Crystal; Space group; Case; Functional; Formation energy [eV/atom]; lab value
Al₂Te₂S; P4₁, no. 76; -; r²SCAN+rVV10; -0.76; -
ZnGeF₄; P2₁/c, no. 14; -; r²SCAN; -2.33; -
SnMg₃P₂Se₂; Pmc2₁, no. 26; -; r²SCAN+rVV10; -0.92; -
GaPt₂B₂; P6₃/mmc, no. 194; -; r²SCAN; -0.08; -
Zr₂ScO₃; P6̄2m, no. 189; -; r²SCAN; -2.91; -
Zr₃Nd₂N₃; P4₂/m, no. 84; spin-unpolarized; r²SCAN; -1.36; -
WCrCoCaSe₆; P1̄, no. 2; -; r²SCAN; -0.83; -
iron(III) oxide; I2₁2₁2₁, no. 24; -; HSE06; -1.73; Fe2O3 (R-3c): formation enthalpy = -820 kJ/mol (heated to 1000 C)